r2SCAN gives an O atom (bonded to 2 Ga and 1 Zn; 3.60 Å from the defect) at interstitial H (charge -1; as H on metal; nearest metals Ga at 1.6 Å, Ga at 2.5 Å, In at 2.7 Å, Ga at 3.2 Å and Ga at 3.8 Å) in amorphous InGaZnO4 of low density (5.24 g/cm³) (remark: not checked against measurements; a learned potential made the glass; usually not the lowest form at this charge; without the cell's charged background, about 0.2 eV higher per unit of positive charge; with the core hole its sign may differ) an initial-state ΔBE(O 1s) vs. the O mean in the defect-free film of -0.55 eV and a defect-induced initial-state shift in the O 1s binding energy of the same atom of 0.00 eV. r²SCAN+rVV10 gives the reaction O-H* + Ru(PhEt)(Et-chd) → O-Ru(PhEt)(Et-chd·H)* (Ru(PhEt)(Et-chd) = (1-ethyl-1,4-cyclohexadiene)(ethylbenzene)ruthenium) at a full inhibitor layer of acetic acid (bound by AcOH + OH* → C2H3O2* + H2O; 3.4 per nm²), less one molecule per cell, on amorphous SiO₂ with 4.1×10¹⁴ OH/cm² (1.45 nm² cell) (remark: a spectator ligand has slipped on or left its metal; an unconfirmed saddle; one patch of a glass that a learned potential made; the slab has a lower form) a length of the reacting H–C bond in the transition-state structure of 1.30 Å, a length of the reacting Ru–O bond in the transition-state structure of 2.83 Å, a length of the reacting O–H bond in the transition-state structure of 1.45 Å and a length of the reacting Ru–C bond in the transition-state structure of 2.20 Å.